Simulation summary

an isolated pair of neutral Na and Cl atoms, lowest electronic state found, classical scattering by the repulsive part of the potential, by centre-of-mass energy / scalar-relativistic CCSD(T) (remark: not checked against measurements) / cross section for momentum transfer at an energy of 100 eV: 2.59 Å² / cross section for momentum transfer at an energy of 300 eV: 1.39 Å² / cross section for momentum transfer at an energy of 1000 eV: 0.647 Å² / cross section for momentum transfer at an energy of 3000 eV: 0.257 Å²
isolated neutral Mo–Sb atom pair, lowest-energy state found, classical scattering from the repulsive branch, as a function of c.m. collision energy / scalar-relativistic MP2 (remark: not checked against measurements; less sure, as one determinant describes the pair poorly) / cross section for momentum transfer at an energy of 100 eV: 5.43 Å² / cross section for momentum transfer at an energy of 300 eV: 3.41 Å² / cross section for momentum transfer at an energy of 1000 eV: 1.89 Å² / cross section for momentum transfer at an energy of 3000 eV: 1.03 Å²